Calculated properties

formula, symmetry, functional, electron effective mass [m₀]
C13H12N2O4, P21, r2SCAN+rVV10, 5.30
CsHoMgCl6, P312, r2SCAN+rVV10, 2.90
Rb2CaVCl6, Fm-3m, r2SCAN+U+rVV10, 2.20
C9H5ClN2O2, P-1, r2SCAN+rVV10, 16.00
CeGaO3, Pnma, r2SCAN+U, 45.00
InGa3Se4, P6_3mc, r2SCAN+rVV10, 0.15
In2(CN2)3, R-3c, r2SCAN, 0.82
BaSrMnTe3, Pnma, r2SCAN+rVV10, 0.62
Na2CoCl2F2, C2/m, r2SCAN+U, 25.00
LaAg5S4, C2/m, r2SCAN, 0.17
Tl2Fe2Cl7, Cm, r2SCAN+U+rVV10, 17.00
Li4BeF6, Cc, r2SCAN, 0.79
Mn2PtS6, C2/m, r2SCAN+rVV10, 1.30
CsRbH2Cl4, I422, r2SCAN+rVV10, 0.45
UNb2O6, C2/m, r2SCAN+U, 6.10
(C6H18N2)Cl2, P-1, r2SCAN+rVV10, 1.10
Ca2Mg(CO3)3, P31c, r2SCAN, 2.40
NaLa(SeO3)2, P2_1/c, r2SCAN, 1.70
Na2AgNiO4, P2/m, r2SCAN+U, 1.40
BaAg4Se3, Cmcm, r2SCAN, 0.21
KLiRhF5, C2/c, r2SCAN, 2.50
Na2ErSbS4, P2/m, r2SCAN, 0.42
NaCoIO6, P312, r2SCAN, 18.00
TlMgMnCl5, C2/c, r2SCAN+U+rVV10, 1.90